Computed values

crystal & symmetry & case & functional & calculated VBM–CBM gap [eV] \\
\hline
ordered Sc$_{0.75}$In$_{0.25}$N & Pm$\bar{3}$m & uniaxially strained by -3% along [111], zero transverse strain & hybrid DFT (HSE06) & 1.33 \\
Cr$_3$Mo$_2$WB$_6$ & C2 & using the Ta$_3$Mo$_2$WB$_6$ cell parameters & hybrid DFT (HSE06) & 0.00 \\